{"formula": "corundum (Al₂O₃)", "case": "La on the Al site complexed with an O self-interstitial, charge 0, C1 symmetry, local vibrational mode: the highest of 2, mainly a stretch of O-O", "xc": "r2SCAN", "share of the mode's kinetic energy (on the defect's O)": 0.52, "share of the mode's kinetic energy (on an O 1.43 Å from the defect's O)": 0.45, "share of the mode's kinetic energy (on an Al 1.73 Å from the defect's O)": 0.02, "angle of the motion from the c axis (for the defect's O) [degrees]": 83}
{"formula": "cubic diamond (C)", "case": "Al at a substitutional site complexed with B at a substitutional site, charge -1, spin 1/2, about C3v symmetry, nucleus: C with 4 C at 1.52 to 1.54 Å, 3.68 Å from the atom with the most spin, mean of 3 alike", "xc": "r2SCAN on HSE06 geometries", "remark": "in a test radical the isotropic part was over 25% off the all-electron value", "isotropic ¹³C hyperfine coupling a [MHz]": 15.2, "axial ¹³C hyperfine coupling b (A∥ = a + 2b) [MHz]": 1.91}
{"formula": "a-InGaO (In:Ga = 1:2)", "case": "O atom (neighbours Ga at 1.85 Å (which has 4 O), In at 2.09 Å (6 O), In at 2.14 Å (5 O)), no defects, quench #1, broadening = 1 eV, energy calibrated to expt. ZnO peak", "xc": "LAK with a full core hole on r2SCAN geometries", "remark": "not checked against measurements; a learned potential made the glass", "peak cross-section of the O K-edge absorption (1st of 2 peaks) [Mb]": 0.86, "peak cross-section of the O K-edge absorption (2nd of 2 peaks) [Mb]": 0.95}
{"formula": "amorphous Ga-Zn oxide (Ga:Zn = 5:1)", "case": "12 Zn atoms, defect-free, quenched sample 4", "xc": "r2SCAN", "remark": "such values missed their lab check; a learned potential made the glass", "mean size of the quadrupole coupling C_Q of ⁶⁷Zn (over all) [MHz]": 23.5, "mean size of the quadrupole coupling C_Q of ⁶⁷Zn (over the 8 bonded to 4 O) [MHz]": 24.5, "mean size of the quadrupole coupling C_Q of ⁶⁷Zn (over the 3 bonded to 5 O) [MHz]": 12.3}
{"formula": "clean ruthenium (10-10) surface", "case": "ordered monolayer of the phosphonic acid C12H27O3P (R-PO(OH)2 → RPO3H* + ½ H2, R = dodecyl), 2-molecule cell, 3.49 molecules/nm²", "xc": "rev-vdW-DF2", "remark": "this kind of calculation missed its lab check; such changes were mostly too negative", "change in work function on coating [eV]": -1.27}
{"formula": "Fe_6 on clean MgO(100)", "case": "most stable structure that is 3D or stands on the surface", "xc": "r2SCAN+rVV10", "shortest Fe-Fe distance within the cluster [Å]": 2.26, "shortest distance to a surface O atom [Å]": 1.93, "net Bader charge on the cluster [e]": -0.23, "net Hirshfeld spin moment on the cluster [μB]": 17.9, "adhesion energy against the free cluster frozen in this shape (positive if bound) [eV]": 3.47}
{"formula": "Nb_W+P_Se complex, two substituents on neighbouring sites, in isolated free-standing monolayer 2H-WSe₂", "xc": "HSE06", "remark": "depends on the cell's size; not checked against measurements", "binding energy (positive if they attract) (between neutral defects) [eV]": -0.05}
{"formula": "Pd1 Si1", "sg": "Pnma", "case": "Cl at a vacancy of Si near Si on Pd's site", "xc": "RPBE", "remark": "not checked against measurements", "formation energy relative to that of off-center Cl on Pd's site [eV]": -0.52}
{"formula": "As1 Ga1", "case": "Ga-on-As antisite complexed with a missing As atom, total magnetic moment 1 μB for q = 0 and 0 μB for q = -1, metastable configuration at q = -1", "xc": "HSE06 + one-dimensional multiphonon theory", "remark": "from an extrapolated curve; other routes probably dominate; such values missed their lab check badly, and real capture can be far faster", "direct multiphonon capture cross-section at 300 K (hole capture at charge -1) [cm²]": 2.6e-16, "direct multiphonon capture cross-section at 150 K (hole capture at charge -1) [cm²]": 8.6e-18, "direct multiphonon capture cross-section at 450 K (hole capture at charge -1) [cm²]": 1.2e-15, "direct multiphonon capture coefficient at 300 K (hole capture at charge -1) [cm³/s]": 4e-09, "activation energy of the capture cross-section near 300 K (hole capture at charge -1) [eV]": 0.12}
{"formula": "(Mg, Ti)-codoped w-GaN with Mg on 16.7% and Ti on 16.7% of cation sites", "case": "(0001) film, +2% biaxial strain, Ga₃₂Mg₈Ti₈N₄₈ SQS cell, homogeneous polarization switching via the h-BN-like structure", "xc": "r2SCAN+rVV10", "remark": "not checked against measurements", "switching barrier [meV per formula unit]": 266.7, "energy of the reversed state relative to the start, with the dopants left in place [meV per formula unit]": 1.1, "spontaneous polarization (half the charge switched along c) [μC/cm²]": 118.8}
{"formula": "reaction Hf(CH3O)(MeCp)2(NH2)* → Hf(CH3O)(MeCp)2* + NH2* on Hf/N-terminated HfN(100)", "xc": "RPBE//rev-vdW-DF2", "activation barrier from the adsorbed reactant [eV]": 0.83}
{"formula": "rhombohedral Sb₂Te₃", "case": "interstitial Si atom", "xc": "HSE06", "remark": "an unsure finite-size correction; a lower state may be missing; spin-orbit coupling matters here, and is left out; a charge may not be stable; this method missed its lab check", "transition level above valence band (+4/+2) [eV]": 0.02, "transition level below conduction band (+4/+2) [eV]": 0.45}